Calculated properties

According to r²SCAN, ScAlWO6 (space group P-31c) has an Al quadrupolar coupling constant C_Q (absolute value) of 0.018 MHz, a highest zero-field quadrupole resonance frequency of the Al nuclei of 0.006 MHz, a V_zz(W) of 13.5 ×10²¹ V/m², an electric field gradient asymmetry η at the tungsten nucleus of 0.00, a V_zz(O) of -2.06 ×10²¹ V/m² and an electric field gradient asymmetry η at the oxygen nucleus of 0.56.

According to r²SCAN, NiPtCu (space group I4mm) has a mean Ni Bader volume of 10.6 Å3, a mean Pt Bader volume of 16.3 Å3 and a mean Cu Bader volume of 10.8 Å3.

At the r2SCAN+rVV10 level, LaCuMgTe3 (space group P21/m) shows a Cu quadrupolar coupling constant C_Q (absolute value) of 6.25 MHz, a highest zero-field quadrupole resonance frequency of the Cu nuclei of 3.13 MHz, a V_zz(Mg) of -0.56 ×10²¹ V/m², an electric field gradient asymmetry η at the magnesium nucleus of 0.21, a Mg quadrupolar coupling constant C_Q (absolute value) of 2.68 MHz and a highest zero-field quadrupole resonance frequency of the Mg nuclei of 0.796 MHz.

According to r²SCAN, Pd4AuTe (space group Cmmm) has an elastic tensor component C11 of 227 GPa, an elastic tensor component C12 of 139 GPa, an elastic tensor component C13 of 73.6 GPa, an elastic tensor component C22 of 212 GPa, an elastic tensor component C23 of 138 GPa and an elastic tensor component C33 of 225 GPa.

At the r2SCAN+U level, BiMnO4 (space group I41md) shows a mean Mn Bader volume of 7.8 Å3, a mean Bi Bader volume of 13.0 Å3 and a mean O Bader volume of 13.1 Å3.

According to r2SCAN+rVV10 shifted to the HSE06 gap, C13H18ClNO2S (space group P-1) has a direct absorption onset at α = 1 μm⁻¹ of 5.19 eV, a calculated absorption threshold measured from the band-gap energy of 0.04 eV, a direct absorption onset at α = 10 μm⁻¹ of 5.19 eV, a linear absorption coefficient (direct transitions, 589 nm) of 0.00 per μm and an ideal PCE at 0.5 μm absorber thickness (direct transitions only) of 0.0 %.

At the r²SCAN level, the 119Sn Mössbauer spectrum of SmRu4Sn6 (space group I-42m) shows an average isomer shift relative to CaSnO3 or SnO2 of 1.88 mm/s.

According to r2SCAN+U, Cu2FeO4 (space group Imma) has a ΔH_f of -1.02 eV per atom.

Experimentally, Na2OsCl6 (phase not stated) has a formation enthalpy of -1237.6 kJ/mol. At the r2SCAN+rVV10 level, Na2OsCl6 (space group R-3) shows a ΔH_f of -1.33 eV per atom.

According to r²SCAN, ThOTe (thorium oxytelluride) (space group P4/nmm) has a V_zz(Th) of 26.2 ×10²¹ V/m², an electric field gradient asymmetry η at the thorium nucleus of 0.00, a Th quadrupolar coupling constant C_Q (absolute value) of 1968 MHz, a highest zero-field quadrupole resonance frequency of the Th nuclei of 590 MHz, a V_zz(O) of 0.163 ×10²¹ V/m² and an electric field gradient asymmetry η at the oxygen nucleus of 0.00.

At the r²SCAN level, the 99Ru nuclear gamma resonance (NGR) spectrum of ScRu4Sn6 (space group I-42m) shows a Ru IS vs. Ru metal of -0.50 mm/s, a quadrupole coupling eQV_zz at the Ru site of 0.50 mm/s, a V_zz(Ru) of 6.41 ×10²¹ V/m² and an electric field gradient asymmetry η at the ruthenium nucleus of 0.40.

According to r2SCAN+rVV10, KMgAuTe2 (space group Cmme) has a calculated minimum vertical band gap in the presence of SOC of 2.11 eV.

At the r²SCAN level, Mg3Zr2Ti2 (space group Cmmm) shows a NN Zr–Ti separation of 2.97 Å and a shortest Mg–Mg bond length of 2.98 Å.

At the r²SCAN level, Zr2Pt2Ge (space group P4/mbm) shows an electronic density of states at the Fermi level N(E_F) of 0.40 per eV per atom.

According to r2SCAN+rVV10, NaSbSe2 (space group C2/c) has an electron effective mass m_n* (density of states) of 1.5 m_0, an effective density of states for electrons at room temperature of 4.7e+19 cm⁻³, an energy separation to the next conduction band of 0.00 eV, a hole mass of 0.29 m_0, a DOS effective mass m*_DOS (holes) of 0.33 m_0 and a N_V (300 K) of 4.8e+18 cm⁻³.

At the r2SCAN+U level, CoFeF4 (space group P21/c) shows a hole effective mass along [101] of 36 m_0.